| Crystal | Space group | Case | Method | Remark | Result |
|---|---|---|---|---|---|
| CaBeO2 | I-42d | - | DD-RSH-CAM | - | calculated bandgap difference (lowest direct − fundamental, DD-RSH-CAM) 0.00 eV |
| Cu2In2SeS3 | C2 | - | MPB, on r²SCAN with the gap of HSE06 | - | min. pitch of two adjacent waveguides operating at 1550 nm 1341 nm |
| Sc3Pt2In3 | P-62m | - | r²SCAN | - | electrical resistivity at 300 K 29.8 micro-ohm cm |
| SrMo2O4(PO4)2 | P2_1/c | - | r²SCAN | - | κph,a (300 K, r2SCAN BTE) 2.87 W/(m·K); b-axis lattice thermal conductivity at room temperature from the Boltzmann transport equation with r2SCAN 1.39 W/(m·K); κL,c(300 K) from DFT (r2SCAN) + phonon BTE 1.64 W/(m·K); phonon MFP at 50% of cumulative κL at room temperature from the Boltzmann transport equation with r2SCAN 10.4 nm; average LTC at room temperature excluding isotope scattering, from r2SCAN Boltzmann transport calculations 1.96 W/(m·K); four-phonon scattering fraction for heat-carrying modes at room temperature from the Boltzmann transport equation with r2SCAN 12.4 % |
| Li2CdO2 | P-3m1 | - | AMSET without the carriers' screening of phonons (r²SCAN's bands fitted to HSE06's, with spin-orbit coupling) | - | μe (AMSET, 900 K) 8 cm²/(V s); AMSET-calculated power factor (PF) at 900 K, maximised over electron concentration 2.3 μW/(cm K²); AMSET-predicted Seebeck coefficient α at 900 K for 10¹⁹ cm⁻³ electron doping -309 μV/K; peak n-type ZT at 900 K with an assumed lattice thermal conductivity 0.17; AMSET electron mobility along the second-best axis at 900 K 9 cm²/(V s); polar optical phonon scattering rate of electrons in the pure crystal at 900 K 446.0 per ps |
| tetragonal diiron boride | - | (321) face | r²SCAN | - | specific surface energy 2.89 J/m^2 |
| Cu2CdSiSe4 | Pmn21 | - | r²SCANh | - | calculated direct gap Eg^dir 1.49 eV; calculated energy gap including spin-orbit interaction 1.46 eV; theoretical density 5.41 g/cm³; energy above the convex hull of competing phases -21 meV per atom |
| Pt7Sb | Fm-3m | - | r²SCAN | - | B0 239 GPa |
| SrCu2Sb2 | P4/nmm | - | r²SCAN, from the Fermi surface | - | average unscreened plasma frequency 4.71 eV |
| NiTiTeO6 | P312 | - | r²SCAN+U | - | B0 150 GPa |
| Ti3Se2S4 | C2/m | - | r²SCAN+D4, for the best-conducting or the mean polarisation | - | threshold energy for interband transitions to give ε″ = 1 (most conductive or averaged polarisation) 0.41 eV |
| Ce4MgN5 | I4/m | - | r²SCAN | - | G-modulus 61 GPa; Young's modulus (Y) 155 GPa |
| Cu2Se3 | Pmma | - | r²SCAN | - | theoretical density 6.06 g/cm³; energy above the convex hull of competing phases 64 meV per atom; cohesive energy of the solid 3.17 eV atom⁻¹; density of states at the Fermi level 0.66 per eV per atom |
| ZrNbSi | Pnma | - | isotropic Eliashberg theory in r²SCAN | - | isotropic Migdal–Eliashberg critical temperature 0.0 K |
| ZnTiV(PO4)3 | R3c | - | r²SCAN+U | - | ΔEf -2.59 eV atom⁻¹ |
| BaYCuSe3 | Cmcm | bands: hse06, direction: fastest, kelvin: 300, field: 100, length: 50, mass: 0.44 | ensemble Monte Carlo (on r²SCAN's valleys corrected by HSE06, with an input set by hand) | with an input chosen by hand | electron vd,max 0.75 10⁷ cm/s; electric field to reach 90% of the maximum electron drift velocity 150 kV/cm; electron peak-velocity field 190 kV/cm; drop in electron drift velocity from its peak to its value at twice the peak field 27 %; electron drift velocity at 100 kV/cm 0.46 10⁷ cm/s; average energy per electron in an electric field of 100 kV/cm 0.066 eV |